Crystal & Space group & Method & Highest LO frequency of the IR-active modes [1/cm] \\
\hline
Mg2HfO4 & C2/m, #12 & DFT (r2SCAN) & 744 \\